DFT results

| compound | symmetry | method | remark | net spin moment [μ_B/atom] |
|---|---|---|---|---|
| AlCrMgS4 | Imma | DFT (r2SCAN) | - | 0.00 |
| WFe2 | I4/mmm | DFT (r2SCAN) | - | 1.38 |
| La3SbN2 | P21/m | r2SCAN+rVV10 | - | 0.00 |
| corundum-type O3Ti2 | R-3c | DFT (r2SCAN) | - | 0.00 |
| C2Cl4F2 | P2_1/c | rev-vdW-DF2 | - | 0.00 |
| FeO | P-1 | r2SCAN+U | - | 0.00 |
| Sr5Nb4O15 | P-3c1 | hybrid DFT (HSE06) | - | 0.00 |
| AuGeSrZn2 | I4mm | DFT (r2SCAN) | - | 0.00 |
| Ca3P4Si2 | P2_1/c | DFT (r2SCAN) | - | 0.00 |
| InGa7N8 | Cm | DFT (r2SCAN) | - | 0.00 |
| SbTe | P-3m1 | r2SCAN+rVV10 | - | 0.00 |
| Ba5O10Ru2 | P6_3/mmc | DFT (r2SCAN) | - | 0.00 |
| AgNi3O2F6 | P2/m | r2SCAN+U | the magnetic order is undecided | 0.00 |
| Cl5FeS2 | P1 | DFT (r2SCAN) | - | 0.00 |
| AgCaMg | Pnma | DFT (r2SCAN) | - | 0.00 |
| C15 Co2Ta | - | DFT (r2SCAN) | - | 1.04 |